Simulation summary

In2 Sc1 [Cmmm, No. 65] by DFT (r2SCAN) → interband ε2 (3 eV) 14, interband ε2 (5 eV) 8.1
C14H15IO4S [P-1] by r²SCAN+rVV10 → field gradient Vzz (S) -20.0 ×10²¹ V/m², field gradient's asymmetry (S) 0.22, quadrupole coupling size (S) 33.5 MHz, highest NQR line (S) 16.9 MHz, field gradient Vzz (I) 107 ×10²¹ V/m², field gradient's asymmetry (I) 0.06
Mg1 O7 V3 [Pnma, No. 62] by r²SCAN+U → elastic constant (C11) 111 GPa, elastic constant (C12) 53.1 GPa, elastic constant (C13) 29.8 GPa, elastic constant (C22) 251 GPa, elastic constant (C23) 24.7 GPa, elastic constant (C33) 176 GPa
B4 Ca1 Pt6 [P-3m1, No. 164] by DFT (r2SCAN) → colour CIELAB (L*) 72, colour CIELAB (a*) 5, colour CIELAB (b*) 6, colour CIELAB (C*) 8